Simulation summary

compound & space group & case & theory & remark & surface energy [J/m2] \\
\hline
FeCo$_3$Ni$_2$(11$\bar{2}$0) surface & P3m1, No. 156 & 7.4 Å thin film & HISS & doubtful: it includes the strain energy of another functional's geometry & 1.23 \\
Rb$_2$LiAlF$_6$(11$\bar{2}$0) surface & P$\bar{3}$m1, No. 164 & 5.9 Å thin film & r2SCAN+SOC & doubtful: it includes the strain energy of another functional's geometry & 0.30 \\
CuAsO$_4$(100) surface & I4$_1$md, No. 109 & 9.5 Å thin film & r2SCAN & - & 0.49 \\
W$_3$RuIr$_2$(101) surface & P4/mmm, No. 123 & 5.4 Å thin film & HSE12s & doubtful: it includes the strain energy of another functional's geometry & 3.34 \\
La5FeAg2 & Pbam & (010) surface, 6.1 Å film & PBEsol & - & 0.81 \\
Nb$_5$Cr$_4$Fe(101) surface & P4/mmm, No. 123 & 9.0 Å thin film & PBEsol & doubtful & 3.08 \\
MgTi2C & R3m & (11-20) surface, 6.1 Å film & LDA & doubtful: it includes the strain energy of another functional's geometry & 2.27 \\
Ti$_5$Ru$_3$(110) surface & P4/mmm, No. 123 & 8.6 Å thin film & HISS & doubtful: it includes the strain energy of another functional's geometry & 2.63 \\
HfTi$_2$Sb(001) surface & Cmcm, No. 63 & 3.9 Å thin film & HSE06 & doubtful: it includes the strain energy of another functional's geometry & 1.89 \\
MgBeZn2Te4 & P3m1 & (11-20) surface, 4.2 Å film & HISS & doubtful: it includes the strain energy of another functional's geometry & 0.22 \\
MgRuRhSi(110) surface & F$\bar{4}$3m, No. 216 & 8.4 Å thin film & r2SCAN+SOC & doubtful: it includes the strain energy of another functional's geometry & 1.93 \\
Ti2VO6 & Pnnm & (100) surface, 7.0 Å film & r2SCAN & - & 0.99 \\
ErFe2B2 & I4/mmm & (100) surface, 7.1 Å film & PBEsol & - & 2.68 \\
Fr$_2$Na$_3$I$_5$(010) surface & C2/m, No. 12 & 4.9 Å thin film & PBEsol & - & 0.12 \\
orthorhombic BeHgZn3Te5(100) surface & Imm2, #44 & 6.4-Å-thick slab & PBEsol & - & 0.34 \\
AcZnAsO(101) surface & P4/nmm, No. 129 & 3.8 Å thin film & PBEsol & - & 0.75 \\